Simulation summary

At the r2SCAN+rVV10 level, an unsupported (001) nanosheet comprising 3 cationic layers of t-ZrO₂ (P42/nmc) (hkl relative to a 3.6 Å × 3.6 Å × 5.2 Å cell, unpassivated) (remark: not checked against measurements) shows a surface excess stress parallel to the cell edge of length 5.08 Å (positive values indicate tension) of 1.73 N/m, a surface stress f⊥ (perpendicular to the 5.08 Å cell edge, positive for tension) of 1.73 N/m and an absolute shear surface stress along the 5.08 Å lattice vector of 0.03 N/m.